Calculated properties

SiO$_{2}$(101) (α-cristobalite, 4.9 NH$_{2}$ nm⁻²), surface N atom (bonded to H and Si, and to Si of the adsorbate; level with the adsorbate-free surface's top heavy atom) beside the adsorbed product of the step N-H* + SiMe3(NMe2) → N-SiMe3* + HNMe2, surface coverage 0.61 nm⁻²
functional: PBEsol ΔSCF on r2SCAN+rVV10 geometries
remark: its lab check passed, but had no case like this; one of several forms of this termination; the surface is metastable, as it has a lower form; the product may have lower forms
nitrogen 1s ionisation energy referred to the adsorbate-free surface's vacuum level after calibration against a single measured line: 402.14 eV

NH$_{2}$/NH-terminated β-Si$_{3}$N$_{4}$(0001) with 6.0 NH$_{2}$ nm⁻² and 6.0 NH nm⁻², surface N atom (bonded to H and Si, and to Hf of the adsorbate; accepting an H bond from N; 0.1 Å above the adsorbate-free surface's top heavy atom) beside the adsorbed product of the step N-H* + Hf(OtBu)4 → N-Hf(OtBu)3* + tBuOH, surface coverage 0.67 nm⁻²
functional: HSE06 ΔSCF on r2SCAN+rVV10 geometries
remark: its lab check passed, but had no case like this; the product may have lower forms
nitrogen 1s ionisation energy referred to the adsorbate-free surface's vacuum level after calibration against a single measured line: 400.52 eV
N 1s CLS relative to the substrate component: 0.08 eV

clean TiN(100) slab, N atom (bonded to 2 C) of intact adsorbed 1,2,4-triazole, surface coverage 0.86 nm⁻²
functional: r2SCAN ΔSCF on r2SCAN+rVV10 geometries
remark: its lab check passed, but had no case like this; a charge-transfer final state, so the main line may lie higher
N 1s core-level binding energy (CLBE, Fermi-level reference, aligned to one measured peak): 399.81 eV
N 1s CLS relative to the substrate component: 2.59 eV
relaxation contribution to the N 1s chemical shift with respect to the substrate peak: 1.28 eV

bare Ru(0001), N atom (in C6H14NSi; bonded to 2 C and Si) of reacted SiH3(NiPr2) (split into C6H14NSi (on Ru) and 3 × H (on Ru)), coverage 0.99 per nm²
functional: RPBE ΔSCF on r2SCAN+rVV10 geometries
remark: its lab check passed, but had no case like this; other products may be lower
N 1s core-level binding energy (CLBE, Fermi-level reference, aligned to one measured peak): 397.85 eV